Simulation summary

We ran DFT (PBEsol) on Hg4SSe2Te (space group #160) (+0.75% equibiaxial strain in (10-10)) and found that its energy relative to the unstrained structure is 0.537 meV atom⁻¹ and its direction-averaged in-plane stress σ_ip (positive for tension) is 0.444 GPa.
We ran PBEsol+DMFT on NiRuTi2P2 (space group #122) and found that its highest long-lived on-site d-electron moment in the paramagnetic (PM) phase is 0.064 μB and its highest instantaneous on-site magnetic moment of the d electrons is 1.564 μB.
We ran DFT (r2SCAN) on ferroelectric TaLiO3 (+2% strain applied along the [1-100] axis) (remark: doubtful) and found that its effective mass of electrons is 0.94 m₀.
We ran WC on AuIn2 (space group Fm-3m) (+0.75% uniaxial strain along [111]) and found that its density of electronic states g(E) within roughly 0.2 eV on either side of the Fermi level is 0.346 states/eV per atom and its average Fermi velocity is 11.54 10⁵ m/s.